Q: What does GGA-PBEsol give for the (1 1 0) surface plane of ScNi₂Ga [#225] (film 6.3 angstroms in thickness)?
A: The surface energy σ is 1.6 J/m^2.

Q: What does r²SCAN give for Zn_Sn (4-fold site) in La₂Pd₄Sn₃Ge [#21] (on 1 of 9 sublattice sites)?
A: The cell length c is 10.44 Å, the mean dopant-site bond length (CN = 4) is 2.505 Å and the per-atom volume change ΔV/V0 is -1.389 %.

Q: What does GGA-PBEsol give for the (001) surface of Ti4VN4 [I4/m] (6.3 Å film)?
A: The surface energy σ is 1.7 J/m^2.

Task: estimate the r²SCAN result for the (112̄0) surface plane of CaCuZnAl [#160] (film 4.2 angstroms in thickness).
Answer: surface energy σ 1.1 J/m^2

Q: What does MACE-MPA-0 (machine-learned potential) give for Bᵢ⁰ in Ni₃Cu [#139] (supercell of 32 atoms, under nickel-rich conditions)?
A: The formation energy E_f is -0.5 eV.

Q: What does GGA-PBEsol give for the (1 0 0) surface plane of SmCoSb₂ [#129] (film 8.6 angstroms in thickness)?
A: The work function φ is 3.7 eV.

Task: estimate the HSE result for ZrTiB₄ [#191].
Answer: density of states within about 0.2 eV of the Fermi energy 0.108 states/eV per atom

Task: estimate the GGA-PBEsol result for La_Ca (next to 8 Ge and 4 Pt) in Ca₂PtGe₃ [#191] (on 1 of 8 sublattice sites).
Answer: ΔE_sub -0.6 eV